Computed values

compound; space group; system; method; remark; result
polar dissociation of an isolated LaBr₂(NH₂) molecule to LaBr(NH₂)⁺ and Br⁻ by electron impact; -; -; ωB97M-V//ωB97X-D3(BJ); not checked against measurements; 0 K thermochemical limit for the reaction 6.85 eV
gas-phase reaction ZrBr4 → ZrBr3 + Br; -; -; optB88-vdW//PBE0-D3(BJ); not checked against measurements; reaction enthalpy Δ_rH at T = 298 K 415.1 kJ mol⁻¹
4H-silicon carbide; -; pair made of a P-for-Si substitution and a B-for-Si substitution, ground-state configuration in each charge state; r²SCAN; not checked against measurements; "relaxation volume ΔV_rel of the 0 charge state -8.9 Å3; dE_f/dε for biaxial strain in the (001) plane, tension positive, q = 0 235 meV/%; dE_f/dε for uniaxial stress ∥ [100] (ε > 0 in tension, q = 0, min. over orientations) 92 meV/%; rate of change of the formation energy with uniaxial-stress tensile strain along [100], q = 0, highest value over orientations 95 meV/%"
reaction Si(CH₃)(OSiH₃)₃ + H₂O → Si(OH)(CH₃)(OSiH₃)₂ + SiH₃(OH) in aqueous solution; -; non-ionized species at 1 mol·L⁻¹ in pure water, solvent not modeled explicitly; r2SCAN-D4/SMD//B3LYP-D4; checked against only a few measurements; ΔG at 25 °C 4.5 kJ mol⁻¹
adsorbed N₂H₄ on bare amorphous InGaZnO₄; -; coverage 0.86 × 10¹⁴ cm⁻², molecular state; ωB97M-V//r2SCAN+rVV10; "not checked against measurements; one small patch, and a learned potential made the glass"; binding energy to the surface (negative if bound) -2.10 eV
beta-gallium oxide; -; pair made of an O-site vacancy and a N-for-O substitution, ground-state configuration in each charge state; r²SCAN; not checked against measurements; "relaxation volume in charge state -1 with the Fermi level at the valence band maximum 0.9 Å3; Ω_rel for q = -1 with E_F at the conduction-band minimum -6.3 Å3; dE_f/dε_∥ ((001) biaxial strain, tension positive, charge state -1, E_F = E_VBM) 22 meV/%; strain sensitivity of the charged-state formation energy at the VBM, q = -1, uniaxial tensile stress along [100], signed per unit tensile strain -69 meV/%"
α-quartz silica; P3₂21; pair made of a Sn-for-Si substitution and a F-for-O substitution, charge +1, C1 symmetry, local vibrational mode: the only one, mainly a stretch of Si-F, in a phonon gap; RPBE at r2SCAN's lattice; "its lab check passed, but had no case like this; may lie within the host's longitudinal optical band"; mode frequency (harmonic) 861 cm⁻¹
gaseous Rh(SiH2Cl)Cl2(CO)2; -; -; ωB97X-D3(BJ); -; μ 4.09 D